We ran r²SCAN on H on O's site in a stack of amorphous HfO2 between TiN(001) electrodes (1.8 Å from the electrode's outer plane at interface 1, at a site bonded to 2 Hf + 1 Ti, 8.6×10¹³ per cm²) (remark: one site in one model; only its sign was checked against measurements) and found that its change in electron barrier height, ΔΦB,n (positive = higher EWF) is -0.09 eV.